Formula & System & Method & Remark & Result \\
\hline
amorphous In-Ga oxide (In:Ga = 1:1) & O atom (bonded to 2 In and 1 Ga; 3.19 Å from the defect) at interstitial H (charge -1; as H on metal; nearest metals Ga at 1.7 Å, In at 1.8 Å, Ga at 2.7 Å, In at 3.1 Å and Ga at 3.3 Å) & HSE06 on r2SCAN geometries & such values missed their lab check; a learned potential made the glass; usually not the lowest form at this charge; includes a lasting rearrangement of the glass & C_Q (e²qQ/h) of ¹⁷O 5.21 MHz \\
amorphous gallium zinc oxide with an atomic Ga:Zn ratio of 2:1 & O atom (bonded to 3 Ga; 2.70 Å from the defect) at an O vacancy (charge +2; the missing O was bonded to 2 Ga and 1 Zn; nearest metals Ga at 1.9 Å, Ga at 2.1 Å, Zn at 2.5 Å, Ga at 3.4 Å and Ga at 3.5 Å) & r2SCAN meta-GGA & such values missed their lab check; a learned potential made the glass & C_Q (e²qQ/h) of ¹⁷O 4.16 MHz; electric field gradient asymmetry parameter 0.69 \\
amorphous 1:1:2 indium-gallium-zinc oxide & O atom (bonded to 2 In and 1 Zn; 3.96 Å from the defect) at interstitial H (charge -1; as a hydroxyl; nearest metals Zn at 2.5 Å, Zn at 2.5 Å, Zn at 2.7 Å, Ga at 2.8 Å and In at 3.1 Å) & r2SCAN meta-GGA & such values missed their lab check; a learned potential made the glass; it may ionize in a larger cell; metals trap two of the electrons, and in HSE06 such forms are almost never as stable as charge +1; includes a lasting rearrangement of the glass & C_Q (e²qQ/h) of ¹⁷O 3.84 MHz; electric field gradient asymmetry parameter 0.69 \\
amorphous 5:1:6 indium-gallium-zinc oxide & O atom (bonded to 3 In and 1 Zn at 2.05 to 2.24 Å), pristine, quenched model 6 & LAK on r2SCAN geometries & such values missed their lab check; a learned potential made the glass & C_Q (e²qQ/h) of ¹⁷O 2.27 MHz \\
amorphous indium gallium oxide with an atomic In:Ga ratio of 3:1 & O atom (bonded to 3 In; 2.84 Å from the defect) at interstitial H (charge -1; as a hydroxyl; nearest metals Ga at 2.4 Å, In at 2.4 Å, In at 2.5 Å, In at 2.7 Å and In at 3.5 Å) & r2SCAN meta-GGA & such values missed their lab check; a learned potential made the glass; metals trap two of the electrons, and in HSE06 such forms are almost never as stable as charge +1; includes a lasting rearrangement of the glass & C_Q (e²qQ/h) of ¹⁷O 5.79 MHz; electric field gradient asymmetry parameter 0.36 \\
amorphous In-Ga-Zn oxide (In:Ga:Zn = 10:1:1) & O atom (bonded to 4 In; 3.83 Å from the defect) at an O vacancy holding one H (charge -1; as H on metal; the missing O was bonded to 3 In and 1 Ga; nearest metals In at 1.8 Å, Ga at 1.9 Å, In at 2.4 Å, In at 2.8 Å and In at 3.4 Å) & r2SCAN meta-GGA & such values missed their lab check; a learned potential made the glass; it may ionize in a larger cell; metals trap two of the electrons, and in HSE06 such forms are almost never as stable as charge +1 & C_Q (e²qQ/h) of ¹⁷O 3.59 MHz; electric field gradient asymmetry parameter 0.74 \\
amorphous In-Ga-Zn oxide (In:Ga:Zn = 1:3:6) & O atom (bonded to 1 In, 1 Ga and 1 Zn; 3.79 Å from the defect) at an O vacancy holding two H (charge +2; as one H on metal and a hydroxyl; the missing O was bonded to 2 Ga and 1 Zn; nearest metals Ga at 1.8 Å, Ga at 1.9 Å, Zn at 2.6 Å, Zn at 3.2 Å and Ga at 3.4 Å) & r2SCAN meta-GGA & such values missed their lab check; a learned potential made the glass & C_Q (e²qQ/h) of ¹⁷O 3.62 MHz; electric field gradient asymmetry parameter 0.54 \\
amorphous indium zinc oxide with an atomic In:Zn ratio of 1:2 & O atom (bonded to 3 In and 1 Zn; to 3 In without the defect; 2.61 Å from the defect) at interstitial H (charge -1; as a hydroxyl; nearest metals Zn at 2.4 Å, Zn at 2.5 Å, In at 2.9 Å, Zn at 3.0 Å and In at 3.1 Å) & LAK on r2SCAN geometries & such values missed their lab check; a learned potential made the glass; it may ionize in a larger cell; metals trap two of the electrons, and in HSE06 such forms are almost never as stable as charge +1; includes a lasting rearrangement of the glass; the sign means little, as η is near 1 & C_Q (e²qQ/h) of ¹⁷O -3.66 MHz \\
amorphous indium zinc oxide with an atomic In:Zn ratio of 1:5 & O atom (bonded to 4 Zn; 3.47 Å from the defect) at an O vacancy (charge +2; the missing O was bonded to 1 In and 3 Zn; nearest metals Zn at 1.7 Å, Zn at 1.9 Å, Zn at 2.5 Å, In at 2.7 Å and Zn at 3.3 Å) & HSE06 on r2SCAN geometries & such values missed their lab check; a learned potential made the glass; includes a lasting rearrangement of the glass & C_Q (e²qQ/h) of ¹⁷O 2.89 MHz \\
amorphous Ga-Zn oxide (Ga:Zn = 5:1) & O atom (bonded to 3 Ga at 1.84 to 1.97 Å), defect-free, quenched sample 3 & LAK on r2SCAN geometries & such values missed their lab check; a learned potential made the glass & C_Q (e²qQ/h) of ¹⁷O 5.32 MHz \\
amorphous In-Ga-Zn oxide (In:Ga:Zn = 2:1:3) & O atom (bonded to 1 Ga and 3 Zn; 3.15 Å from the defect) at interstitial H (charge +1; as a hydroxyl; nearest metals In at 2.7 Å, In at 2.8 Å, Zn at 2.8 Å, Zn at 2.8 Å and Ga at 3.1 Å) & HSE06 on r2SCAN geometries & such values missed their lab check; a learned potential made the glass; includes a lasting rearrangement of the glass & C_Q (e²qQ/h) of ¹⁷O 3.65 MHz \\
amorphous indium gallium oxide with an atomic In:Ga ratio of 1:5 & O atom (bonded to 3 Ga; 2.93 Å from the defect) at an O vacancy (charge 0; the missing O was bonded to 3 Ga; nearest metals Ga at 1.4 Å, Ga at 1.8 Å, Ga at 2.2 Å, Ga at 3.4 Å and Ga at 3.4 Å) & HSE06 on r2SCAN geometries & such values missed their lab check; a learned potential made the glass & C_Q (e²qQ/h) of ¹⁷O 5.55 MHz \\